Simulation summary

crystal & case & functional & remark & interatomic distance in the O–O bond [Å] & highest defect-mode frequency in the harmonic, fixed-host approximation [1/cm] & average Bader effective charge of the O in question [e] \\
\hline
self-trapped holes (a peroxide at charge +2) in amorphous In-Ga-Zn oxide (In:Ga:Zn = 1:1:2) & charge +2, as a peroxide ion, with O bonded to Zn at 2.10 Å, In at 2.18 Å, and O bonded to Ga at 2.02 Å, Zn at 2.03 Å, Zn at 2.41 Å & r2SCAN meta-GGA & a learned potential made the glass & 1.502 & 805 & -0.70 \\
an interstitial O2 molecule in amorphous In-Ga oxide (In:Ga = 1:5) & charge 0, as a triplet O2 molecule, with O bonded to no metal, and O bonded to no metal & r2SCAN meta-GGA & a learned potential made the glass & 1.205 & 1595 & -0.03 \\